Calculated properties

[hybrid DFT (HSE06)] AgInSe2 (space group R-3m), uniaxially strained by +0.75% along [1-100] (remark: doubtful): theoretical minimum direct energy gap = 0.991 eV; vs expt.: unstrained AgInSe2 (chalcopyrite, I-42d): band gap = 1.24 eV (300 K)
[DFT (r2SCAN)] Y2CSe (space group P63/mmc): theoretical minimum direct energy gap = 0.630 eV
[DD-PBE0] BaSnO3 (space group Cmcm): theoretical minimum direct energy gap = 4.145 eV; vs expt.: BaSnO3 (Pm-3m): smallest direct gap = 3.5 eV (single crystal, onset of direct absorption, approximate, ellipsometry)
[hybrid DFT (HSE06)] LaYV2O8 (space group I-4m2), at 9 GPa: theoretical minimum direct energy gap = 4.708 eV
[DD-r2SCANH] BaSrHf2O6 (space group R3), at 2.5 GPa: theoretical minimum direct energy gap = 7.393 eV
[DFT (r2SCAN)] AlGaSe5 (space group I-4), pressure: 1.5 GPa: theoretical minimum direct energy gap = 2.087 eV
[hybrid DFT (HSE06)] AlInGaBAs4 (space group Pm), at 1.5 GPa: theoretical minimum direct energy gap = 1.067 eV
[rVV10] ZrSe2I2 (space group C2/m), -1% biaxial strain in the (001) plane: theoretical minimum direct energy gap = 1.045 eV
[HSE06+D3(BJ)] Ga8TeSe7 (space group P3m1), -0.75% uniaxial strain along [11-20]: theoretical minimum direct energy gap = 1.434 eV
[HISS] Na2HgSiS4 (space group I-42m), on the lattice of Na2HgSiSe4: theoretical minimum direct energy gap = 2.759 eV
[DFT (LDA)] ZrTiSnS6 (space group P3m1), +2% uniaxial strain along [11-20]: theoretical minimum direct energy gap = 0.382 eV
[PBEsol+U] BeCd4S5 (space group I-4m2): theoretical minimum direct energy gap = 1.293 eV
[r2SCAN+rVV10] NbVO5 (space group Pmn21), +1.6% (001) biaxial strain: theoretical minimum direct energy gap = 2.402 eV
[DFT-PBEsol] tetragonal rutile SnO2: theoretical minimum direct energy gap = 0.917 eV; vs expt.: band gap = 3.6 eV (0 K)
[hybrid DFT (HSE06)] Ba2SrAl2As4 (space group C2/m), on the lattice of Ba2CaAl2As4: theoretical minimum direct energy gap = 0.817 eV
[RS-DDH] K2CdSnS4 (space group C2): theoretical minimum direct energy gap = 3.570 eV